Computed values

[G0W0@r2SCAN + r2SCAN relaxation energies] HfZrO4 (P-1), Cu_Hf, atomically ordered alloy (remark: less sure for a partly filled d or f shell; the host's gap may be too narrow; not converged with the cell's size; not checked against measurements): (2-/3-) charge transition level above the VBM = 4.74 eV
[rev-vdW-DF2] Hacac adsorbed on Co/Si-terminated CoSi(100), Hacac: acetylacetone (enol): shortest C–Co bond length between adsorbate and surface = 2.06 Å, shortest O–Si bond length between adsorbate and surface = 1.75 Å, maximum C–C bond distance in the adsorbate = 1.50 Å, maximum C-O bond length within the adsorbate = 1.44 Å
[LDA] monoclinic (P21/c) HfO2 with Gd on 12.5% of the cation sites and Nb on 12.5% of the cation sites, stress-free, one quasi-random Hf24Gd4Nb4O64 cell (remark: not checked against measurements; 4f levels left out): theoretical VBM–CBM gap (counting any defect levels) = 2.86 eV
[r2SCAN-D4//ωB97X-D3(BJ)] gas-phase dissociative electron attachment e⁻ + InMe2(CH2Ph) → InMe2 + CH2Ph⁻ (remark: not checked against measurements): minimum energy thermochemically required for the reaction at 0 K = 1.17 eV
[HSE06 (partly with r2SCAN force constants) + T-matrix and Boltzmann transport] ZnInGaO4 (R3m), P_Zn, ordered host, 1×10²⁰ defects per cm³ in charge state +3, excluding free-carrier scattering (remark: the same calculation in r2SCAN missed its lab check on dopants that give free carriers; the defect's scattering is probably a little low; the real, disordered material conducts heat much less well): mean phonon scattering rate at 0.5 THz due solely to defect-induced IFC changes = 0.17 ns⁻¹, mean phonon scattering rate at 1 THz due solely to defect-induced IFC changes = 3.0 ns⁻¹, mean phonon scattering rate at 1.5 THz due solely to defect-induced IFC changes = 19 ns⁻¹, mean phonon scattering rate at 2 THz due solely to defect-induced IFC changes = 88 ns⁻¹, mean phonon scattering rate at 3 THz due solely to defect-induced IFC changes = 110 ns⁻¹, mean phonon scattering rate at 4 THz due solely to defect-induced IFC changes = 130 ns⁻¹
[r2SCAN+rVV10] SiBCN (amorphous, 8 at% H, model formula Si28B24N54C8H10), reaction Si-N + HF → Si-F + H-N of one molecule with one Si-N bond, at one 1.86 Å bond picked for a low transition state, with the attacked Si bonded to 3 N and 1 C, and the leaving N to 3 Si at angles of 107° and 119° to the bond, in the product (remark: the glass is a bond-switching model; the attacked bond doesn't fully break): QTAIM charge of the attacked Si center = 3.02 e, QTAIM charge of the leaving N atom = -1.93 e, partial charge (Bader) on the molecule's F = -0.89 e, Bader effective charge of the H atom that undergoes transfer = 0.43 e
[r2SCAN+rVV10] amorphous SiOₓ with x = 1.5 (modelled as Si44O66), reaction Si-Si + HF → Si-F + H-Si of one molecule with one Si-Si bond, at one 2.33 Å bond picked for a low transition state, with the attacked Si bonded to 2 O and 2 Si, and the leaving Si to 2 O and 2 Si at angles of 101°, 111° and 122° to the bond, at the transition state (remark: the glass is a bond-switching model; the highest of 2 saddles): imaginary vibrational frequency with the remaining glass atoms frozen = 693 cm^-1, Si···Si separation between the attacked centre and the departing atom = 2.58 Å, internuclear distance r between the attacked silicon and the fluorine of the attacking molecule = 2.93 Å, F–H distance (F from the molecule, H the transferred atom) = 1.43 Å, Si(leaving)–H(transferred) distance = 1.76 Å
[DD-r2SCAN] α-Al2O3, Au_Al, lowest-energy configuration for each charge state (remark: not checked against measurements): (-/2-) charge transition level above the VBM = 5.26 eV, pressure dependence of the (-1/-2) level above EV, d(ET − EV)/dP = 19 meV/GPa, shift per unit pressure of the (-1/-2) trap depth measured from the conduction band edge, EC − ET = 31 meV/GPa
[PW6B95-D3(BJ)//ωB97X-D3(BJ)] the product complex of the gas-phase ligand exchange MoO2Br2 + AlH3 → MoH(O)2Br + AlH2Br, singlet (remark: not checked against measurements): enthalpy minus the summed enthalpies of the isolated reactants, all at 298 K = -150.6 kJ mol⁻¹
[HSE06-D3(BJ)//r2SCAN+rVV10 with a ωB97M-V cluster correction] α-cristobalite SiO2(101) surface with 4.9 single silanols/nm², etch step (*CH2)(*O)2SiF + HF(g) + NH3(g) → (*CH2)(*O)SiF2 + *OH + NH3(g) (HF breaking the Si-O back bond, with NH3 as the proton's relay; CH2 in place of one of the site's O neighbours), supercell cross-section 1.63 nm² (remark: not checked against measurements; a lower adsorbed state, with the proton already passed, may exist): co-adsorption energy of the two reactant molecules (negative if bound) = -1.37 eV
[optB88-vdW//rev-vdW-DF2] the reaction CH2C* → CH2* + C* on N/Ti-terminated TiN(100) (remark: not checked against measurements): reaction energy for separately adsorbed reactants and products = 1.85 eV
[r2SCAN-D4/SMD//B3LYP-D4] SiH2(OH)-Ge(GeH3)3 + H2O2 reaction in water (Si–Ge bond oxidation, cluster model of SiGe), explicit solvation by 3 extra waters, 1 molar etchant, oxidation in more than one elementary step (remark: this method missed its lab check; in ωB97M-V/SMD it lies below a neighboring minimum, so is no barrier from that side): Gibbs free energy of the first transition state (Si-O bond formation and 2 H transfers) relative to the separated reactants at 25 °C = 57.3 kJ mol⁻¹, ΔG(TS2, 2 H transfers) vs. separated reactants at 25 °C = 55.3 kJ mol⁻¹
[rev-vdW-DF2//r2SCAN+rVV10] Al(110) surface carrying 17.8 adsorbed bromine atoms per nm², with no termination before adsorption, reaction Br(g) → Br(surface), 0.90 nm^2 surface supercell (remark: r2SCAN+rVV10 missed its lab check; a rebuilt layer, which a real surface needn't reach): mean reaction energy between zero coverage and this coverage = -2.91 eV
[r2SCAN-D4//ωB97X-D3(BJ)] gas-phase bond fission of WCl3 yielding WCl2 + Cl (remark: not checked against measurements; a ground state's spin is unsure): bond dissociation energy at 0 K = 4.52 eV
[scalar-relativistic r2SCAN] isolated neutral Cu–Hg diatomic system, lowest-energy electronic solution found, vs. two non-interacting atoms (remark: not checked against measurements): E_int at R = 1.4 Å = 31.08 eV, E_int at R = 1.5 Å = 19.53 eV, E_int at R = 1.6 Å = 12.06 eV, E_int at R = 1.8 Å = 4.148 eV, E_int at R = 2 Å = 0.952 eV, E_int at R = 2.2 Å = -0.230 eV
[rev-vdW-DF2//r2SCAN+rVV10] amine-functionalized monoclinic HfO2(001) bearing 3.8 bridging NH2 and 3.8 bridging OH groups per square nanometer, reaction NH2* + BuSH → SBu* + NH3 (BuSH = butanethiol), simulation cell cross-section 1.06 nm² (remark: not checked against measurements; the slab has a lower form): energy of the adsorbed products relative to the separated reactants = -0.48 eV, energy of the separated products relative to the separated reactants = -0.01 eV, annealed-surface reaction energy, separated reactants to separated products = -0.19 eV, energy of desorption of the volatile product = 0.47 eV
[LDA + Landauer transport] hcp Ru(0001)–O–Ru(0001) junction with 45.6 O atoms per nm², listed in order from bottom to top, close-packed rows aligned in plane (remark: the same calculation in r2SCAN missed its lab check on sharp joins of pure metals; an idealized interface; its magnetic state is unsure; a lower structure may exist): spin-up areal resistance = 6.01 fΩ m², spin-down RA product = 6.01 fΩ m²
[PBEsol] B-doped rutile TiO2 with 2 B replacing Ti and 1 O vacancy per 12 formula units, energetically preferred among sampled configurations, mechanically free, P1 structure (remark: not checked against measurements; the rutile cell is partly reconstructed; the rutile cell can't hold a distortion that may lower it): lowest non-acoustic phonon frequency at the gamma point (35-atom cell, LO-TO splitting omitted) = 79 cm^-1, maximum zone-center optical frequency ω_max for the 35-atom cell excluding LO-TO splitting = 1193 cm^-1
[LC-ωPBE-D3(BJ)/SMD//B3LYP-D4 with no outer waters] reaction [Ti(OH)4(H2O)2] + C2H4O2 ⇌ [Ti(C2H3O2)(OH)3(H2O)] + 2 H2O in aqueous solution, ligand, in any protonation state: acetate (remark: not checked against measurements, and ωB97M-V/SMD's mean absolute error on binding constants is 8.1 log units): log Keq at 25 °C = 6.9
[DD-r2SCAN] beta-Si3N4, Se_N, lowest-energy configuration for each charge state (remark: not checked against measurements): P_min (q = -3, EF at VBM), lowest principal value of the elastic dipole tensor Pij (P > 0 for expansion) = -5.0 eV, intermediate principal double-force moment of the defect (elastic dipole, positive = expansive), charge -3, Fermi level at the top of the valence band = 2.2 eV, elastic dipole tensor, max. principal value (q = -3, EF at VBM, > 0 for expansion) = 25.8 eV
[r2SCAN on HSE06 geometries] diamond cubic Si (Fd-3m), Pt on Si's site next to interstitial C, charge +1, spin 1/2, about Cs symmetry, nucleus: Si with 4 Si at 2.34 to 2.37 Å, 3.43 Å from the atom with the most spin, mean of 2 alike: Voronoi spin population of the atom = 0.029 electrons
[LDA on r2SCAN+rVV10 geometries] N in place of O at the 180° domain wall on (010) in polar orthorhombic (Pca21) HfO2, with the tetragonal pattern reversed and the polar layers in register, which is locally Pbca, at +1% biaxial strain across the polar axis, charge -1, defect at (0.25, 0.25, 0.25) of the non-polar parent's cell, 4-fold O site, one defect per 53 Å² of wall, wall moving with oxygen crossing the cation plane (remark: not checked against measurements): DW migration barrier, defect-free, same wall area = 0.855 eV
[PBEsol on r2SCAN geometries] WC (P-6m2), glide on (0001) with slip vector 1/3[11-20] (remark: not checked against measurements): unstable stacking fault energy γ_usf with in-plane relaxation also allowed = 2857 mJ/m²
[HSE06 (partly with r2SCAN force constants) + T-matrix and Boltzmann transport] w-AlN, Cr_Al, 300 K, defect conc. 1E20/cm3, q = +1, 2 unpaired e⁻, relaxation-time approx., excl. free-carrier scattering (remark: the same calculation in r2SCAN missed its lab check on dopants that give free carriers; the defect's scattering is probably a little low; leaves out scattering by the defect's spin or reorientation): upper cutoff frequency for 50% of the cumulative phonon thermal conductivity = 3.8 THz, mean free path below which phonons carry 50% of the heat = 490 nm
[ωB97M(2)//PBE0-D3(BJ)] gas-phase reaction MoOCl4 + H2 → Mo(O)HCl3 + HCl (remark: not checked against measurements): enthalpy of activation, ΔH‡, at T = 298 K for a single step, with separated reactants as the zero of enthalpy = 135.0 kJ mol⁻¹
[r2SCAN] a-In-Ga-O (cation ratio In:Ga = 1:5), Ga atom (bonded to 4 O at 1.82 to 1.87 Å) (the lower in coupling of 2 such), defect-free quenched configuration #1 (remark: such values missed their lab check; a learned potential made the glass): C_Q(⁷¹Ga) = -14.0 MHz, η (EFG) = 0.39
[RPBE + dilute-defect thermodynamics] Ta2Si (I4/mcm), Ta vacancy (remark: not checked against measurements): effective defect formation energy in the stoichiometric compound at low temperature = 2.46 eV
[r2SCAN+rVV10] a free-standing (110) film of 6 cation layers cut from tetragonal (P42/nmc) ZrO2, indexed on a 3.6 × 3.6 × 5.2 Å cell, at -3% biaxial strain, bare (remark: not checked against measurements): energy of the corresponding bulk at the same strain with respect to unstrained monoclinic (P21/c) bulk = 151.4 meV per cation
[r2SCAN-D4//ωB97X-D3(BJ)] BO + OH dissociation channel of the isolated BO(OH) molecule (remark: not checked against measurements): bond dissociation energy at 0 K = 5.92 eV
[PBEsol ΔSCF on r2SCAN+rVV10 geometries] bare Cu(111), C atom (bonded to 3 H and C) of intact adsorbed EtI, coverage 1.14 per nm² (remark: not checked against measurements): core-level C 1s binding-energy shift (relative to C bonded to 3 H and C in gaseous EtI, after adding the adsorbate-free surface's work function) = -1.18 eV
[PBEsol on rescaled r2SCAN geometries] CuAl2 (I4/mcm), free-standing 2.26 nm thick (110) film, 21 atomic layers, both faces Al-terminated and cut 1.35 Å above the next Al layer, 300 K, current along [001] (remark: not checked against measurements): ballistic conductance per width G/W at -0.2 eV relative to the Fermi level = 24.0 G₀/nm, ballistic conductance per width G/W at -0.1 eV relative to the Fermi level = 24.7 G₀/nm, ballistic conductance per width G/W at +0.1 eV relative to the Fermi level = 24.0 G₀/nm, ballistic conductance per width G/W at +0.2 eV relative to the Fermi level = 24.4 G₀/nm
[PBEsol] monoclinic (P21/c) HfO2 with uncompensated vacancies on 1.56% of the O sites, clamped to the polar phase's (001) plane at -2% biaxial strain, in its own lowest orientation, Hf32O63 cell (remark: not checked against measurements): film energy relative to the polar orthorhombic phase (Pca2_1) film = -45.9 meV per formula unit